crystal & space group & case & method & remark & γ_surf [J/m2] \\
\hline
AuAsN2 & I-42d & (111) surface & DFT-r2SCAN & perhaps lowered by a distortion & 0.3 \\
La3ScO6 & R-3 & (21-31) surface & DFT-r2SCAN & - & 1.0 \\
Zn15CdBa8O24(110) surface & Fmm2, No. 42 & - & DFT-r2SCAN & - & 1.1 \\
K2N3Br(10-17) surface & R-3m, No. 166 & - & DFT-r2SCAN & - & 0.2 \\
CuRuHf4(110) surface & P4/mmm, No. 123 & - & DFT-r2SCAN & - & 2.0 \\
tetragonal Pt2Si(213) surface & - & - & DFT-PBEsol & - & 1.6 \\
SnPdPr(10-10) surface & P-62m, No. 189 & - & DFT-r2SCAN & - & 1.2 \\
Cu6Pt(10-14) surface & R-3m, No. 166 & - & DFT-r2SCAN & - & 1.7 \\
Zr2Ga3 & Fdd2 & (120) surface & r²SCAN+rVV10 & - & 1.9 \\
Ca2MgCu2 & C2/c & (111) surface & DFT-r2SCAN & - & 0.8 \\
CdHf2N(10-12) surface & P63/mmc, No. 194 & - & DFT-r2SCAN & - & 1.8 \\
YbNiBi & F-43m & (210) surface & r²SCAN+rVV10 & - & 1.3 \\
Ba3O2Br(100) surface & P21/m, No. 11 & - & DFT-r2SCAN & - & 0.2 \\
SnAlCo2(331) surface & Fm-3m, No. 225 & - & DFT-r2SCAN & - & 1.7 \\
TaBe8Cd15O24(13-1) surface & P1, No. 1 & - & DFT-r2SCAN & - & 0.8 \\
Cu3O2 & R-3m & (11-20) surface & DFT-r2SCAN & - & 0.3 \\
GdHfRh2 & Fm-3m & (111) surface & DFT-r2SCAN & - & 1.5 \\
CsI4(111) surface & P21/c, No. 14 & - & r²SCAN+rVV10 & - & 0.2 \\
Ti6AuSb & Pm-3 & (100) surface & DFT-r2SCAN & - & 1.8 \\
N4S4O3(102) surface & P21/c, No. 14 & - & r²SCAN+rVV10 & - & 0.2 \\
Zn2PtTi(211) surface & Fm-3m, No. 225 & - & DFT (LDA) & - & 1.8 \\
InPd7(114) surface & I4/mmm, No. 139 & - & DFT-r2SCAN & - & 1.4 \\
MgCoO2 & P4/mmm & (110) surface & r²SCAN+U+rVV10 & - & 1.2 \\
Ac2Ca5(107) surface & I4/mmm, No. 139 & - & DFT-r2SCAN & - & 0.6 \\
K4Zn3F10 & I4/mmm & (001) surface & r²SCAN+rVV10 & - & 0.3 \\
V3Si2O8(011) surface & Cmce, No. 64 & - & DFT-r2SCAN & - & 1.7 \\
AlYCaO4(101) surface & I4mm, No. 107 & - & DFT-r2SCAN & - & 1.5 \\
Ti6PrSb7O24(001) surface & P1, No. 1 & - & DFT-r2SCAN & - & 0.8 \\
LaAsP4(100) surface & P21/m, No. 11 & - & r²SCAN+rVV10 & - & 0.7 \\
Rh2Ge & Pnma & (112) surface & DFT-r2SCAN & - & 1.8 \\
CoFe9Tc3(011) surface & P1, No. 1 & - & DFT-r2SCAN & - & 2.7 \\
Ga3CuSc2(110) surface & Pmm2, No. 25 & - & DFT-r2SCAN & - & 1.3 \\